DFT results

According to HSE06 on r²SCAN+rVV10 geometries, Ti-doped m-HfO2 (P21/c), 6.25 cat% Ti (clamped to the polar phase's (111) plane at +2% biaxial strain, in its own lowest orientation, one quasi-random Hf30Ti2O64 cell) (remark: not checked against measurements) has a highest filled level relative to the polar Pca21 film's (aligned at the anions) of -0.12 eV and a lowest empty level relative to the polar Pca21 film's (aligned at the anions) of 0.08 eV. According to HSE06 on r²SCAN+rVV10 geometries, polar orthorhombic (Pca21) ZrO2 with Ge on 6.25% of the cation sites (clamped to the polar phase's (001) plane at -1% biaxial strain, in its own lowest orientation, one quasi-random Zr30Ge2O64 cell) (remark: not checked against measurements) has a highest filled level relative to the polar Pca21 film's (aligned at the anions) of 0.00 eV and a lowest empty level relative to the polar Pca21 film's (aligned at the anions) of 0.00 eV. At the HSE06 on r²SCAN+rVV10 geometries level, antipolar o-Hf0.5Zr0.5O2 (Pbca) with 6.25% Gd cation substitution compensated by 1.56% vacancies on the O sublattice (clamped to the polar phase's (001) plane at -1% biaxial strain, in its own lowest orientation, one quasi-random Hf15Zr15Gd2O63 cell) (remark: not checked against measurements; 4f levels left out) shows a highest filled level relative to the polar Pca21 film's (aligned at the anions) of -0.09 eV and a lowest empty level relative to the polar Pca21 film's (aligned at the anions) of 0.04 eV. At the HSE06 on r²SCAN+rVV10 geometries level, P21/c HfO2 with 3.12% of the cations replaced by Mg, charge-balanced by O vacancies at 1.56% site concentration (clamped to the polar phase's (001) plane at 0% biaxial strain, in its own lowest orientation, one quasi-random Hf31MgO63 cell) (remark: not checked against measurements) shows a highest filled level relative to the polar Pca21 film's (aligned at the anions) of -0.06 eV and a lowest empty level relative to the polar Pca21 film's (aligned at the anions) of 0.22 eV. At the HSE06 on r²SCAN+rVV10 geometries level, polar orthorhombic (Pca21) Hf0.5Zr0.5O2 with Ge on 6.25% of the cation sites (clamped to the polar phase's (001) plane at -3% biaxial strain, in its own lowest orientation, one quasi-random Hf15Zr15Ge2O64 cell) (remark: not checked against measurements) shows a highest filled level relative to the polar Pca21 film's (aligned at the anions) of -0.09 eV and a lowest empty level relative to the polar Pca21 film's (aligned at the anions) of 0.09 eV. At the HSE06 on r²SCAN+rVV10 geometries level, antipolar o-ZrO2 (Pbca) with 3.12% Sr cation substitution compensated by 1.56% vacancies on the O sublattice (clamped to the polar phase's (001) plane at -1% biaxial strain, in its own lowest orientation, one quasi-random Zr31SrO63 cell) (remark: not checked against measurements) shows a highest filled level relative to the polar Pca21 film's (aligned at the anions) of -0.11 eV and a lowest empty level relative to the polar Pca21 film's (aligned at the anions) of 0.14 eV. At the HSE06 on r²SCAN+rVV10 geometries level, polar Pca2₁ Hf0.5Zr0.5O2 containing Al on 6.25% of cation sites together with compensating O-site vacancies on 1.56% of O sites (clamped to the polar phase's (111) plane at -2% biaxial strain, in its own lowest orientation, one quasi-random Hf15Zr15Al2O63 cell) (remark: not checked against measurements; the polar phase is strongly distorted; the best-oriented polar phase is strongly distorted) shows a highest filled level relative to the polar Pca21 film's (aligned at the anions) of 0.00 eV and a lowest empty level relative to the polar Pca21 film's (aligned at the anions) of 0.00 eV. According to HSE06 on r²SCAN+rVV10 geometries, polar Pca2₁ ZrO2 containing Gd on 6.25% of cation sites together with compensating O-site vacancies on 1.56% of O sites (clamped to the polar phase's (001) plane at +2% biaxial strain, in its own lowest orientation, one quasi-random Zr30Gd2O63 cell) (remark: not checked against measurements; 4f levels left out) has a highest filled level relative to the polar Pca21 film's (aligned at the anions) of -0.02 eV and a lowest empty level relative to the polar Pca21 film's (aligned at the anions) of 0.02 eV. According to HSE06 on r²SCAN+rVV10 geometries, Ti-doped m-ZrO2 (P21/c), 6.25 cat% Ti (clamped to the polar phase's (111) plane at -2% biaxial strain, in its own lowest orientation, one quasi-random Zr30Ti2O64 cell) (remark: not checked against measurements; the monoclinic phase is strongly distorted) has a highest filled level relative to the polar Pca21 film's (aligned at the anions) of -0.15 eV and a lowest empty level relative to the polar Pca21 film's (aligned at the anions) of 0.15 eV. At the HSE06 on r²SCAN+rVV10 geometries level, P21/c ZrO2 with 6.25% of the cations replaced by Al, charge-balanced by O vacancies at 1.56% site concentration (clamped to the polar phase's (001) plane at -3% biaxial strain, in its own lowest orientation, one quasi-random Zr30Al2O63 cell) (remark: not checked against measurements) shows a highest filled level relative to the polar Pca21 film's (aligned at the anions) of -0.06 eV and a lowest empty level relative to the polar Pca21 film's (aligned at the anions) of -0.15 eV. At the HSE06 on r²SCAN+rVV10 geometries level, polar orthorhombic (Pca21) Hf0.5Zr0.5O2 with Ti on 6.25% of the cation sites (clamped to the polar phase's (001) plane at -3% biaxial strain, in its own lowest orientation, one quasi-random Hf15Zr15Ti2O64 cell) (remark: not checked against measurements) shows a highest filled level relative to the polar Pca21 film's (aligned at the anions) of -0.11 eV and a lowest empty level relative to the polar Pca21 film's (aligned at the anions) of -0.10 eV. At the HSE06 on r²SCAN+rVV10 geometries level, P21/c HfO2 with 6.25% of the cations replaced by Al, charge-balanced by O vacancies at 1.56% site concentration (clamped to the polar phase's (111) plane at 0% biaxial strain, in its own lowest orientation, one quasi-random Hf30Al2O63 cell) (remark: not checked against measurements; the monoclinic phase is strongly distorted) shows a highest filled level relative to the polar Pca21 film's (aligned at the anions) of -0.16 eV and a lowest empty level relative to the polar Pca21 film's (aligned at the anions) of 0.27 eV. At the HSE06 on r²SCAN+rVV10 geometries level, HfO2 (T phase, P42/nmc symmetry) (clamped to the polar phase's (011) plane at 0% biaxial strain, in its own lowest orientation) (remark: not checked against measurements) shows a highest filled level relative to the polar Pca21 film's (aligned at the anions) of -0.14 eV and a lowest empty level relative to the polar Pca21 film's (aligned at the anions) of 0.07 eV. According to HSE06 on r²SCAN+rVV10 geometries, polar Pca2₁ ZrO2 containing Y on 6.25% of cation sites together with compensating O-site vacancies on 1.56% of O sites (clamped to the polar phase's (001) plane at +3% biaxial strain, in its own lowest orientation, one quasi-random Zr30Y2O63 cell) (remark: not checked against measurements) has a highest filled level relative to the polar Pca21 film's (aligned at the anions) of -0.02 eV and a lowest empty level relative to the polar Pca21 film's (aligned at the anions) of 0.04 eV. According to HSE06 on r²SCAN+rVV10 geometries, antipolar o-ZrO2 (Pbca) with 3.12% Mg cation substitution compensated by 1.56% vacancies on the O sublattice (clamped to the polar phase's (001) plane at -1% biaxial strain, in its own lowest orientation, one quasi-random Zr31MgO63 cell) (remark: not checked against measurements) has a highest filled level relative to the polar Pca21 film's (aligned at the anions) of -0.10 eV and a lowest empty level relative to the polar Pca21 film's (aligned at the anions) of -0.05 eV. According to HSE06 on r²SCAN+rVV10 geometries, polar Pca2₁ ZrO2 containing Ba on 3.12% of cation sites together with compensating O-site vacancies on 1.56% of O sites (clamped to the polar phase's (111) plane at -1% biaxial strain, in its own lowest orientation, one quasi-random Zr31BaO63 cell) (remark: not checked against measurements) has a highest filled level relative to the polar Pca21 film's (aligned at the anions) of 0.00 eV and a lowest empty level relative to the polar Pca21 film's (aligned at the anions) of 0.00 eV. According to HSE06 on r²SCAN+rVV10 geometries, antipolar orthorhombic (Pbca) Hf0.5Zr0.5O2 with Ce on 6.25% of the cation sites (clamped to the polar phase's (001) plane at -3% biaxial strain, in its own lowest orientation, one quasi-random Hf15Zr15Ce2O64 cell) (remark: not checked against measurements) has a highest filled level relative to the polar Pca21 film's (aligned at the anions) of -0.20 eV and a lowest empty level relative to the polar Pca21 film's (aligned at the anions) of -0.14 eV. According to HSE06 on r²SCAN+rVV10 geometries, baddeleyite-type (P21/c) HfO2 with 1.56% of O sites left empty and no charge compensation of the vacancies (clamped to the polar phase's (001) plane at -2% biaxial strain, in its own lowest orientation, Hf32O63 cell) (remark: not checked against measurements) has a highest filled level relative to the polar Pca21 film's (aligned at the anions) of -0.03 eV and a lowest empty level relative to the polar Pca21 film's (aligned at the anions) of -0.20 eV. According to HSE06 on r²SCAN+rVV10 geometries, antipolar o-Hf0.5Zr0.5O2 (Pbca) with 3.12% Mg cation substitution compensated by 1.56% vacancies on the O sublattice (clamped to the polar phase's (111) plane at +1% biaxial strain, in its own lowest orientation, one quasi-random Zr16Hf15MgO63 cell) (remark: not checked against measurements) has a highest filled level relative to the polar Pca21 film's (aligned at the anions) of -0.10 eV and a lowest empty level relative to the polar Pca21 film's (aligned at the anions) of 0.05 eV. At the HSE06 on r²SCAN+rVV10 geometries level, antipolar orthorhombic (Pbca) ZrO2 (clamped to the polar phase's (111) plane at +3% biaxial strain, in its own lowest orientation) (remark: not checked against measurements) shows a highest filled level relative to the polar Pca21 film's (aligned at the anions) of -0.03 eV and a lowest empty level relative to the polar Pca21 film's (aligned at the anions) of -0.30 eV. According to HSE06 on r²SCAN+rVV10 geometries, polar orthorhombic (Pca21) Hf0.5Zr0.5O2 (clamped to the polar phase's (111) plane at -2% biaxial strain, in its own lowest orientation, one quasi-random Hf16Zr16O64 cell) (remark: not checked against measurements) has a highest filled level relative to the polar Pca21 film's (aligned at the anions) of 0.00 eV and a lowest empty level relative to the polar Pca21 film's (aligned at the anions) of 0.00 eV. At the HSE06 on r²SCAN+rVV10 geometries level, tetragonal (P42/nmc) Hf0.5Zr0.5O2 with Si on 6.25% of the cation sites (clamped to the polar phase's (111) plane at -1% biaxial strain, in its own lowest orientation, one quasi-random Hf15Zr15Si2O64 cell) (remark: not checked against measurements; the tetragonal cell is distorted, and is tetragonal only on average) shows a highest filled level relative to the polar Pca21 film's (aligned at the anions) of -0.12 eV and a lowest empty level relative to the polar Pca21 film's (aligned at the anions) of 0.03 eV. According to HSE06 on r²SCAN+rVV10 geometries, polar orthorhombic (Pca21) ZrO2 with Y on 6.25% of the cation sites and Ta on 6.25% of the cation sites (clamped to the polar phase's (001) plane at 0% biaxial strain, in its own lowest orientation, one quasi-random Zr28Y2Ta2O64 cell) (remark: not checked against measurements) has a highest filled level relative to the polar Pca21 film's (aligned at the anions) of 0.00 eV and a lowest empty level relative to the polar Pca21 film's (aligned at the anions) of 0.00 eV. According to HSE06 on r²SCAN+rVV10 geometries, polar orthorhombic (Pca21) ZrO2 with Ce on 6.25% of the cation sites (clamped to the polar phase's (001) plane at +1% biaxial strain, in its own lowest orientation, one quasi-random Zr30Ce2O64 cell) (remark: not checked against measurements) has a highest filled level relative to the polar Pca21 film's (aligned at the anions) of -0.01 eV and a lowest empty level relative to the polar Pca21 film's (aligned at the anions) of 0.03 eV. At the HSE06 on r²SCAN+rVV10 geometries level, antipolar o-HfO2 (Pbca) with 3.12% Sr cation substitution compensated by 1.56% vacancies on the O sublattice (clamped to the polar phase's (111) plane at -3% biaxial strain, in its own lowest orientation, one quasi-random Hf31SrO63 cell) (remark: not checked against measurements) shows a highest filled level relative to the polar Pca21 film's (aligned at the anions) of -0.08 eV and a lowest empty level relative to the polar Pca21 film's (aligned at the anions) of 0.36 eV. According to HSE06 on r²SCAN+rVV10 geometries, scandium-doped tetragonal ZrO2 (space group P42/nmc) with Sc on 6.25% of its cation sites and compensating vacancies on 1.56% of its O sites (clamped to the polar phase's (111) plane at -1% biaxial strain, in its own lowest orientation, one quasi-random Zr30Sc2O63 cell) (remark: not checked against measurements) has a highest filled level relative to the polar Pca21 film's (aligned at the anions) of -0.12 eV and a lowest empty level relative to the polar Pca21 film's (aligned at the anions) of 0.56 eV. At the HSE06 on r²SCAN+rVV10 geometries level, polar orthorhombic (Pca21) ZrO2 with Si on 6.25% of the cation sites (clamped to the polar phase's (001) plane at -3% biaxial strain, in its own lowest orientation, one quasi-random Zr30Si2O64 cell) (remark: not checked against measurements) shows a highest filled level relative to the polar Pca21 film's (aligned at the anions) of -0.09 eV and a lowest empty level relative to the polar Pca21 film's (aligned at the anions) of -0.11 eV. At the HSE06 on r²SCAN+rVV10 geometries level, antipolar o-Hf0.5Zr0.5O2 (Pbca) with 3.12% Ca cation substitution compensated by 1.56% vacancies on the O sublattice (clamped to the polar phase's (001) plane at -2% biaxial strain, in its own lowest orientation, one quasi-random Zr16Hf15CaO63 cell) (remark: not checked against measurements) shows a highest filled level relative to the polar Pca21 film's (aligned at the anions) of -0.15 eV and a lowest empty level relative to the polar Pca21 film's (aligned at the anions) of 0.16 eV. According to HSE06 on r²SCAN+rVV10 geometries, Si-doped m-HfO2 (P21/c), 6.25 cat% Si (clamped to the polar phase's (111) plane at 0% biaxial strain, in its own lowest orientation, one quasi-random Hf30Si2O64 cell) (remark: not checked against measurements; the monoclinic phase is strongly distorted) has a highest filled level relative to the polar Pca21 film's (aligned at the anions) of -0.05 eV and a lowest empty level relative to the polar Pca21 film's (aligned at the anions) of -0.01 eV. According to HSE06 on r²SCAN+rVV10 geometries, yttrium-doped tetragonal Hf0.5Zr0.5O2 (space group P42/nmc) with Y on 6.25% of its cation sites and compensating vacancies on 1.56% of its O sites (clamped to the polar phase's (001) plane at +2% biaxial strain, in its own lowest orientation, one quasi-random Hf15Zr15Y2O63 cell) (remark: not checked against measurements; the tetragonal cell is distorted, and is tetragonal only on average) has a highest filled level relative to the polar Pca21 film's (aligned at the anions) of -0.08 eV and a lowest empty level relative to the polar Pca21 film's (aligned at the anions) of 0.69 eV. According to HSE06 on r²SCAN+rVV10 geometries, P21/c HfO2 with 3.12% of the cations replaced by Ba, charge-balanced by O vacancies at 1.56% site concentration (clamped to the polar phase's (001) plane at -2% biaxial strain, in its own lowest orientation, one quasi-random Hf31BaO63 cell) (remark: not checked against measurements) has a highest filled level relative to the polar Pca21 film's (aligned at the anions) of -0.09 eV and a lowest empty level relative to the polar Pca21 film's (aligned at the anions) of -0.03 eV. According to HSE06 on r²SCAN+rVV10 geometries, calcium-doped tetragonal HfO2 (space group P42/nmc) with Ca on 3.12% of its cation sites and compensating vacancies on 1.56% of its O sites (clamped to the polar phase's (111) plane at -1% biaxial strain, in its own lowest orientation, one quasi-random Hf31CaO63 cell) (remark: not checked against measurements; the tetragonal cell is distorted, and is tetragonal only on average) has a highest filled level relative to the polar Pca21 film's (aligned at the anions) of 0.02 eV and a lowest empty level relative to the polar Pca21 film's (aligned at the anions) of 0.73 eV.